TiAu4 [I4/m], +2% biaxial strain in the (001) plane by DFT-r2SCAN (remark: doubtful: the average over energy may be far from the value at the Fermi level itself, and can even change the other way) → D(E) averaged from about 0.2 eV below to about 0.2 eV above EF 0.527 states/eV per atom
Cr2Hf2C3 [R3m] by vdW-DF-C09 → D(E) averaged from about 0.2 eV below to about 0.2 eV above EF 0.286 states/eV per atom